compound & space group & case & theory & result \\
\hline
RbMnF4·H2O & C2/c & (101) surface, ending in Rb over FH, from the bulk band edges & r2SCAN+U & valence band maximum below the vacuum level 5.92 eV \\
perovskite PdEuH3(1 0 0) slab & - & a half-occupied layer of PdH2 termination above EuH & r2SCAN meta-GGA & mean of the two principal surface stresses (tension positive) 0.4 N/m \\